Relaxed structures from a DFT study of an As vacancy near the interface of HfO2 on In-terminated InAs(001)

They can include metastable forms and reference structures, such as a clean host or a free molecule. Learned potentials proposed many of the starting structures, and made any amorphous part.

A periodic cell (As79H4Hf84In96O190, charge -3), relaxed in HSE06:
453
Lattice="12.2171 12.2171 0 -12.2171 12.2171 0 -0.5656 0.4822 28.2393" pbc="T T T"
In 5.75 9.665 0.006
O 0.917 12.976 0.043
O -11.193 12.935 0.061
In -0.134 14.984 0.278
In -6.305 15.526 0.263
In 5.891 15.52 0.251
In 0.079 2.668 0.409
In -3.617 6.902 0.404
In -3.617 19.127 0.442
In -2.907 11.911 0.467
In 9.317 11.918 0.462
In 2.777 6.549 0.77
In 2.864 12.326 0.792
In 2.719 18.771 0.791
In -9.316 12.253 0.87
As -1.561 7.95 1.616
As -4.854 4.947 1.716
As -1.601 20.223 1.678
As 1.288 4.649 1.801
As -4.841 10.792 1.801
As 7.37 10.835 1.802
As 1.196 16.874 1.764
As -4.863 17.168 1.779
As -7.716 8.047 1.889
As 4.531 8.049 1.883
As -1.831 13.851 1.866
As 4.558 13.921 1.949
As 10.419 13.851 1.851
As 1.285 10.698 2.048
As -7.615 13.891 1.96
As 1.26 22.905 2.122
In -0.313 6.239 3.243
In 8.862 15.54 3.248
In 2.956 3.227 3.329
In -3.181 9.279 3.275
In -3.35 15.538 3.297
In 2.885 15.471 3.3
In -0.34 18.478 3.252
In -6.338 6.35 3.394
In 8.985 9.332 3.356
In -0.211 12.37 3.409
In 5.915 6.429 3.469
In 2.89 9.294 3.522
In -6.21 12.325 3.474
In 11.923 12.341 3.487
In 5.977 12.364 3.477
In 2.876 21.482 3.57
As 1.371 1.7 4.832
As -1.758 4.722 4.829
As 1.289 7.674 4.848
As 1.349 13.942 4.847
As 4.379 4.798 4.888
As -4.716 7.813 4.872
As -1.755 10.83 4.893
As 4.381 10.877 4.947
As -4.736 13.943 4.918
As 7.467 14.013 4.861
As -1.807 16.998 4.87
As 4.339 17.019 4.87
As 1.23 19.92 4.899
As 7.403 7.973 5.004
As -7.781 10.847 4.993
As 10.316 10.924 5.022
In -0.19 15.47 6.349
In -0.161 3.219 6.359
In -3.262 6.231 6.405
In -0.159 9.297 6.373
In -9.372 12.397 6.421
In -3.225 12.379 6.437
In 2.929 12.498 6.441
In 5.806 15.397 6.404
In -6.312 15.469 6.405
In 2.786 18.458 6.44
In -3.289 18.579 6.423
In -0.289 21.534 6.39
In 2.804 6.231 6.452
In -6.241 9.297 6.457
In 8.751 12.481 6.637
In 5.882 9.55 6.69
As -1.624 1.703 7.896
As 4.355 7.739 7.911
As -1.707 7.769 7.898
As 1.425 10.796 7.866
As -7.858 13.946 7.933
As -1.654 13.892 7.906
As 7.418 16.93 7.896
As -4.799 17.001 7.925
As 4.397 19.974 7.915
As 1.353 23.009 7.888
As 1.28 4.741 7.975
As -4.723 10.829 7.989
As 4.587 13.744 8.039
As 1.284 16.952 7.985
As -1.811 20.091 8.007
In 6.964 11.386 8.587
In 2.935 15.344 9.331
In -3.203 15.467 9.347
In -0.122 12.284 9.373
In -6.335 12.372 9.407
In 8.981 15.374 9.391
In 2.886 21.501 9.444
In -0.195 24.509 9.414
In 2.83 3.241 9.488
In -0.217 6.304 9.512
In 5.884 6.295 9.485
In -3.195 9.241 9.499
In 2.966 9.315 9.498
In 5.904 18.437 9.451
In -0.239 18.56 9.483
In 8.84 9.446 9.579
As 7.374 13.65 10.519
As 4.689 10.866 10.727
As -4.746 13.931 10.813
As 1.366 13.839 10.882
As -10.928 13.869 10.927
As -1.814 4.777 10.962
As 4.311 4.818 11.026
As -4.791 7.741 11.022
As 1.35 7.833 11.035
As -1.543 10.695 10.967
As -7.785 10.795 10.967
As -1.767 16.99 10.973
As 4.335 16.951 10.966
As 1.363 20.024 11.046
As -1.494 22.881 11.042
As -4.772 19.915 11.088
In 8.968 12.293 12.084
In 6.054 15.314 12.128
In 2.995 12.235 12.227
In -3.223 12.273 12.167
In -0.21 15.376 12.329
In -6.216 15.515 12.322
In -0.288 3.192 12.38
In -9.376 12.337 12.382
In 5.905 9.318 12.498
In -3.295 6.237 12.611
In 2.795 6.34 12.642
In -6.256 9.3 12.576
In -3.256 18.454 12.63
In 2.849 18.494 12.584
In 0.001 9.329 12.748
In 0.037 21.554 12.778
As 4.518 13.844 13.63
As -7.713 13.881 13.671
As -1.938 13.906 13.717
As 10.236 13.883 13.717
As 7.706 10.805 13.828
As -4.505 10.813 13.887
As 1.242 4.599 14.015
As 1.265 16.804 13.993
As 7.309 16.805 14.025
As -4.859 16.873 14.15
As -1.65 7.661 14.166
As -7.905 7.915 14.169
As 4.311 7.94 14.179
As 1.582 11.039 14.159
As -1.618 19.881 14.184
As -10.663 11.038 14.263
In 6.021 12.332 15.093
In -6.212 12.351 15.118
In -9.137 15.378 15.216
In 3.106 15.351 15.169
In -0.379 0.414 15.286
In -0.325 12.624 15.257
In 5.611 18.237 15.438
In -0.695 5.551 15.505
In -3.652 14.932 15.476
In 8.549 14.942 15.464
In -0.668 17.765 15.5
In -6.621 18.288 15.479
In -2.826 9.513 15.614
In -2.871 21.763 15.556
In -8.962 9.711 15.936
In 3.245 9.711 15.923
O -1.119 10.801 16.014
O 3.931 17.078 16.044
O -1.156 23.019 16.03
O -2.128 4.139 16.117
O 3.922 4.887 16.066
O -2.097 16.346 16.107
O -7.039 10.808 16.227
O 5.168 10.811 16.224
O 6.684 13.886 16.435
O -5.536 13.88 16.454
O -9.515 13.947 16.604
O 2.709 13.942 16.58
O -0.159 1.972 16.795
O -0.15 14.176 16.788
H -3.923 9.342 16.932
H 8.308 9.315 16.917
O -2.81 13.943 17.188
O 9.404 13.942 17.189
O 1.58 9.278 17.305
O 1.573 21.487 17.312
O 5.627 6.326 17.64
O -3.769 6.544 17.647
O -1.28 8.351 17.608
O 5.634 18.527 17.608
O -1.272 20.557 17.63
O -0.428 5.376 17.688
Hf -0.269 10.112 17.719
O -0.422 17.59 17.688
O -3.774 18.752 17.662
Hf -0.285 22.317 17.72
Hf -1.509 3.228 17.816
O -8.091 9.066 17.808
O 4.128 9.063 17.808
Hf -1.496 15.44 17.811
Hf -10.771 13.91 18.027
Hf 1.463 13.914 18.012
Hf 3.875 17.502 18.041
Hf 3.872 5.295 18.064
Hf -6.537 10.37 18.179
Hf 5.681 10.367 18.171
O -11.425 11.949 18.314
O 0.803 11.947 18.306
Hf -6.375 14.031 18.273
Hf 5.849 14.026 18.256
O -7.514 15.583 18.319
O 4.708 15.576 18.308
Hf -1.969 6.727 18.5
O -4.684 11.401 18.526
O 7.536 11.402 18.526
O -7.312 12.291 18.5
O 4.911 12.287 18.495
O 2.286 16.138 18.538
Hf -1.97 18.937 18.504
O 2.282 3.929 18.555
O -2.095 10.91 18.595
O 10.121 10.908 18.612
O 2.299 6.547 18.691
O 2.304 18.759 18.68
Hf -3.139 12.721 18.791
Hf 9.078 12.722 18.793
Hf -5.136 6.811 18.965
O -5.301 8.888 18.971
O 6.921 8.889 18.974
Hf -5.13 19.031 18.987
O -2.471 4.588 19.141
Hf 2.577 8.689 19.073
O -2.468 16.797 19.137
Hf 2.569 20.907 19.073
O 0.106 3.097 19.203
O 0.114 15.31 19.195
O -4.663 14.248 19.268
O 7.554 14.25 19.262
Hf 0.771 5.165 19.436
Hf 0.778 17.381 19.424
O -2.184 14.337 19.641
O 10.028 14.341 19.644
O 0.468 9.62 19.669
Hf -3.572 9.967 19.706
Hf 8.642 9.969 19.714
O -9.611 13.533 19.677
O 2.614 13.529 19.666
O 0.46 21.839 19.674
O -9.319 10.597 19.768
O 2.904 10.595 19.765
O -3.198 7.789 19.855
O -3.198 20.001 19.867
O 4.354 5.134 20.045
O -0.462 6.857 19.98
O 4.355 17.351 20.02
O -0.462 19.064 19.987
O -4.977 5.09 20.064
O -4.973 17.305 20.082
O -7.886 7.933 20.185
O 4.33 7.931 20.195
O -6.879 10.466 20.244
O 5.343 10.462 20.241
Hf -8.736 15.448 20.224
Hf 3.49 15.446 20.212
Hf -3.749 15.726 20.311
Hf 8.464 15.728 20.311
Hf -11.009 11.499 20.397
Hf 1.218 11.501 20.391
O -7.167 14.114 20.429
O 5.056 14.111 20.423
Hf -7.988 12.134 20.462
Hf 4.238 12.133 20.456
O -0.481 12.531 20.594
O 11.731 12.535 20.604
O -3.206 11.85 20.722
O 9.004 11.852 20.734
O 2.135 4.908 20.987
O 2.142 17.119 20.973
Hf -0.694 2.39 21.11
O 1.829 7.863 21.103
Hf -0.686 14.604 21.101
O 1.828 20.082 21.093
O -2.001 9.543 21.228
O -2.006 21.759 21.238
Hf -0.065 8.427 21.26
Hf -0.069 20.64 21.259
O -0.298 4.545 21.403
Hf 3.452 6.519 21.409
O -0.294 16.755 21.397
Hf 3.452 18.736 21.392
O -5.345 7.321 21.466
Hf -6.61 8.916 21.5
Hf 5.606 8.917 21.506
O -5.347 19.535 21.476
O -4.552 9.779 21.685
O 7.662 9.775 21.698
O -9.588 12.189 21.821
O 2.637 12.185 21.814
O 1.211 14.742 21.838
O 1.201 2.529 21.855
O -6.424 12.353 21.912
O 5.794 12.351 21.912
O -2.506 3.262 21.979
O -3.349 5.873 22.042
Hf -3.352 7.97 22.004
O -5.256 15.518 22.027
O -2.503 15.473 21.978
O 6.958 15.52 22.015
Hf -3.353 20.188 22.015
Hf -1.653 11.521 22.08
Hf 10.558 11.521 22.089
O -3.346 18.09 22.055
O 0.385 10.448 22.168
O 0.38 22.665 22.172
Hf -5.327 5.322 22.313
O -8.499 15.129 22.269
O 3.722 15.13 22.26
Hf -5.32 17.534 22.33
O -7.228 17.838 22.51
O 4.982 17.838 22.479
O -1.368 7.465 22.649
Hf -6.716 14.186 22.596
Hf 5.501 14.187 22.591
O -1.087 1.189 22.707
O -1.066 13.403 22.703
O -1.368 19.683 22.656
Hf -1.674 5.106 22.819
O -7.997 8.063 22.778
O 4.222 8.059 22.788
Hf -1.664 17.323 22.811
Hf 1.397 4.481 22.882
Hf 1.412 16.691 22.867
O -6.638 10.108 23.239
O 5.57 10.11 23.242
Hf -5.079 11.42 23.172
Hf 7.132 11.417 23.181
Hf -9.902 13.684 23.23
Hf 2.314 13.679 23.221
O 2.714 5.9 23.3
O 2.72 18.116 23.284
O 9.017 12.249 23.426
O -3.199 12.263 23.397
O 0.062 5.628 23.848
O 0.075 17.847 23.826
O -3.627 8.096 23.964
Hf -2.402 14.17 23.986
Hf 9.812 14.167 24.008
O -3.622 20.299 23.978
O -1.388 10.642 24.051
O -8.129 13.276 24.08
O -5.517 13.298 24.088
O 4.079 13.282 24.084
O 6.69 13.289 24.086
O -1.162 15.746 24.135
O -1.389 22.844 24.061
O -1.171 3.526 24.151
O 1.863 3.181 24.318
O -5.411 5.383 24.317
O -11.231 12.65 24.337
O 1.002 12.646 24.343
O 1.868 15.392 24.308
O -5.361 17.582 24.341
Hf 4.511 6.174 24.415
Hf 0.704 10.601 24.383
Hf 4.527 18.381 24.398
Hf 0.708 22.82 24.383
Hf -7.97 9.264 24.562
Hf 4.249 9.266 24.573
O -2.415 5.775 24.66
O 0.365 8.596 24.712
O -9.487 10.598 24.706
O 2.729 10.592 24.712
O -2.396 17.98 24.68
O 0.374 20.817 24.711
Hf -1.645 7.838 24.8
Hf -1.637 20.066 24.805
O -3.846 15.256 24.899
O 8.342 15.259 24.873
O 7.734 10.546 24.985
O -4.475 10.564 24.977
O -6.475 7.839 25.065
O 5.744 7.831 25.076
O 3.167 7.661 25.261
O 3.174 19.878 25.26
O -8.106 16.787 25.402
O 4.111 16.779 25.382
O -1.588 13.174 25.521
O 10.639 13.165 25.53
Hf -4.754 8.601 25.721
Hf 7.469 8.587 25.74
Hf -2.614 11.217 25.671
Hf 9.597 11.214 25.669
Hf -0.649 17.043 25.717
Hf -0.696 4.812 25.752
Hf -3.99 4.89 25.888
Hf -3.965 17.107 25.895
O -2.534 9.146 26.037
Hf -8.321 12.267 26.002
Hf 3.886 12.258 26.004
Hf -5.219 14.055 25.962
Hf 6.988 14.052 25.958
O -2.537 21.359 26.049
Hf 1.324 7.366 26.111
O -7.207 10.436 26.071
O 5.01 10.436 26.077
Hf 1.338 19.603 26.118
O 1.335 5.335 26.216
O -0.711 6.83 26.248
O 1.359 17.573 26.184
O -0.694 19.052 26.243
Hf 2.538 3.69 26.28
O 0.213 11.126 26.328
Hf -11.853 13.225 26.292
Hf 0.345 13.237 26.296
Hf 2.536 15.909 26.274
O 0.237 23.345 26.337
O -9.793 13.695 26.398
O 2.416 13.688 26.447
O 0.213 3.121 26.62
O -4.155 6.784 26.606
O 0.247 15.358 26.576
O -4.138 18.984 26.643
O -3.995 12.732 26.665
O 8.226 12.733 26.654
O -6.936 13.463 26.678
O 5.275 13.454 26.675
O -2.285 4.405 26.915
O -5.321 15.869 26.984
O 6.869 15.866 26.965
O -2.202 16.584 26.958
H 2.883 6.71 27.412
H 2.86 18.949 27.439
O -5.305 8.927 27.66
O 6.912 8.915 27.67
O -2.137 11.186 27.678
O 10.097 11.195 27.676
O 0.994 8.444 27.754
O 0.98 20.684 27.762
O -8.725 11.517 27.87
O 3.485 11.523 27.869
O -8.809 16.256 27.969
O 3.394 16.297 27.956
In -0.406 10.029 28.199
In -7.043 10.122 28.233
In -0.406 22.258 28.225
